Simulation summary

At the LDA level, wurtzite ZnO [P63mc] (under uniaxial strain of +1% in the [1-100] direction) shows a calculated band gap of 0.79 eV. Experiment gives unstrained ZnO (hexagonal, P63mc) a band gap of 3.3 eV.
At the RPBE level, Ni5Lu [P6/mmm] ([0001]–[11-20] shear strain: +2.25%) shows a calculated band gap of 0.00 eV.
According to r2SCAN, Al5P3Sb2 [R3m] (at the lattice parameters of Al5P3As2) (remark: doubtful: so small a gap may close between the k-points) has a calculated band gap of 0.04 eV.
According to LDA, NaBr2F [P4/mmm] (at 0.5 GPa) has a calculated band gap of 0.00 eV.